## La3P2Se (space group C2/m)
LDA results
mean density of states in a window of roughly ±0.4 eV centred on EF: 0.309 states/eV per atom

## BaNa2SiSe4 (space group I-42m)
PET-OMAD-S+D3(BJ) (machine-learned potential) results
remark: without LO-TO splitting
top zone-centre optical mode: 408 1/cm

## AlCrCl6 (space group R-3)
r²SCAN results
formation energy: -1.52 eV per atom

## strontium zinc oxide (SrZnO2) (space group P3121)
rigid-ion Morse (force field) results
bulk elastic modulus: 86 GPa

## Ta4V (space group R-3m)
GGA-PBEsol results
elastic stiffness c33: 288.8 GPa
elastic stiffness c44: 63.11 GPa
free-carrier plasma energy averaged over all directions: 6.930 eV
intraband plasma frequency ωp (E ∥ ab): 6.850 eV
ωp ∥ c: 7.088 eV
direction-averaged ρλ: 5.231 10⁻¹⁶ Ω m²

## YSbO3 (space group R3m)
GGA-PBEsol results
Debye temperature ΘD from the average sound velocity: 284.4 K

## zincblende boron phosphide (space group F-43m)
RS-DDH results
calculated band gap: 1.87 eV
observed: band gap = 2.0 eV (adamantine, 300 K)

## AuTiZr (space group Imma), lattice fixed to that of ZrTiIr
HISS results
calculated band gap: 0.00 eV